PET-OMat-S (machine-learned potential) gives monoclinic Cu₂SiSe₃ (Cc, No. 9) (ε_biax = -0.8% in the (010) plane) an average volume per atom of 21.1 Å³ per atom.
DFT-PBEsol gives hexagonal AlNb₃N₂ (P6₃/mmc, No. 194) (ε_biax = -3% in the (0001) plane) an average volume per atom of 12.7 Å³ per atom.